DFT results

## C$_{44}$H$_{32}$ (P$\bar{1}$)
r²SCAN + SOC results
valence spin splitting: 0.00 meV
valence spin splitting coefficient α: 0.00 eV Å
conduction spin splitting: 0.00 meV
conduction spin splitting coefficient α: 0.00 eV Å

## ClH$_2$Na$_3$ (P$\bar{3}$m1)
r²SCAN + SOC results
valence spin splitting: 0.00 meV
valence spin splitting coefficient α: 0.00 eV Å
conduction spin splitting: 0.00 meV
conduction spin splitting coefficient α: 0.00 eV Å

## Na2BeSnAs2 (P3m1)
r²SCAN + SOC results
valence spin splitting: 0.00 meV
conduction spin splitting: 0.00 meV
conduction spin splitting coefficient α: 0.08 eV Å

## As$_2$BCs$_2$Rb (C2/c)
r²SCAN + SOC results
valence spin splitting: 0.00 meV
valence spin splitting coefficient α: 0.00 eV Å
conduction spin splitting: 0.00 meV
conduction spin splitting coefficient α: 0.00 eV Å

## Ca$_5$N$_6$Ti$_2$ (C2/c)
r²SCAN + SOC results
valence spin splitting: 0.00 meV
valence spin splitting coefficient α: 0.00 eV Å
conduction spin splitting: 0.00 meV
conduction spin splitting coefficient α: 0.00 eV Å

## HgLiO$_4$P (I$\bar{4}$)
r²SCAN + SOC results
valence spin splitting: 35 meV
valence spin splitting coefficient α: 0.13 eV Å
conduction spin splitting: 0.00 meV

## GaLiO$_4$Sn (Imma)
r²SCAN + SOC results
valence spin splitting: 0.00 meV
valence spin splitting coefficient α: 0.00 eV Å
conduction spin splitting: 0.00 meV
conduction spin splitting coefficient α: 0.00 eV Å

## Ag2MgF4 (I4/mmm)
r²SCAN + SOC results
valence spin splitting: 0.00 meV
valence spin splitting coefficient α: 0.00 eV Å
conduction spin splitting: 0.00 meV
conduction spin splitting coefficient α: 0.00 eV Å

## Bi$_2$FO$_4$Sc (P4/mmm)
r²SCAN + SOC results
valence spin splitting: 0.00 meV
valence spin splitting coefficient α: 0.00 eV Å
conduction spin splitting: 0.00 meV
conduction spin splitting coefficient α: 0.00 eV Å

## lithium calcium phosphate (LiCaPO$_4$) (P31c)
r²SCAN + SOC results
valence spin splitting: 0.00 meV
conduction spin splitting: 0.00 meV

## magnesium telluromolybdate (MgMoTeO$_6$) (P2$_1$2$_1$2)
r²SCAN + SOC results
valence spin splitting: 22 meV
conduction spin splitting: 18 meV
conduction spin splitting coefficient α: 0.28 eV Å

## BaSiSr (F$\bar{4}$3m)
r²SCAN + SOC results
valence spin splitting: 0.00 meV
conduction spin splitting: 0.00 meV

## Ba$_2$CaF$_6$ (Immm)
r²SCAN + SOC results
valence spin splitting: 0.00 meV
valence spin splitting coefficient α: 0.00 eV Å
conduction spin splitting: 0.00 meV
conduction spin splitting coefficient α: 0.00 eV Å

## Hf$_2$K$_2$S$_5$ (C2/c)
r²SCAN + SOC results
valence spin splitting: 0.00 meV
valence spin splitting coefficient α: 0.00 eV Å
conduction spin splitting: 0.00 meV
conduction spin splitting coefficient α: 0.00 eV Å

## BiNa$_5$O$_{14}$P$_4$ (P$\bar{1}$)
r²SCAN + SOC results
valence spin splitting: 0.00 meV
valence spin splitting coefficient α: 0.00 eV Å
conduction spin splitting: 0.00 meV
conduction spin splitting coefficient α: 0.00 eV Å

## BaPbCr2O8 (C2/m)
r²SCAN + SOC results
valence spin splitting: 0.00 meV
valence spin splitting coefficient α: 0.00 eV Å
conduction spin splitting: 0.00 meV
conduction spin splitting coefficient α: 0.00 eV Å

## C18H18O5 (C2)
r²SCAN + SOC results
valence spin splitting: 0.00 meV
conduction spin splitting: 0.00 meV

## FMg$_2$N (I4$_1$/amd)
r²SCAN + SOC results
valence spin splitting: 0.00 meV
valence spin splitting coefficient α: 0.00 eV Å
conduction spin splitting: 0.00 meV
conduction spin splitting coefficient α: 0.00 eV Å

## platinum(IV) oxide (PtO$_2$) (R$\bar{3}$m)
r²SCAN + SOC results
valence spin splitting: 0.00 meV
valence spin splitting coefficient α: 0.00 eV Å
conduction spin splitting: 0.00 meV
conduction spin splitting coefficient α: 0.00 eV Å

## C$_{13}$H$_{12}$N$_2$O$_5$ (P$\bar{1}$)
r²SCAN + SOC results
valence spin splitting: 0.00 meV
valence spin splitting coefficient α: 0.00 eV Å
conduction spin splitting: 0.00 meV
conduction spin splitting coefficient α: 0.00 eV Å

## Bi$_2$Cl$_2$STe (P3m1)
r²SCAN + SOC results
valence spin splitting: 76 meV
conduction spin splitting: 270 meV
conduction spin splitting coefficient α: 1.7 eV Å

## W2SeS3 (P-6m2)
r²SCAN + SOC results
valence spin splitting: 420 meV
conduction spin splitting: 3 meV

## Br$_5$Cs$_2$Sb (I4mm)
r²SCAN + SOC results
valence spin splitting: 0.00 meV
conduction spin splitting: 7 meV
conduction spin splitting coefficient α: 0.15 eV Å

## Ca$_4$N$_5$Np (I4/m)
r²SCAN + SOC results
valence spin splitting: 0.00 meV
valence spin splitting coefficient α: 0.00 eV Å
conduction spin splitting: 0.00 meV
conduction spin splitting coefficient α: 0.00 eV Å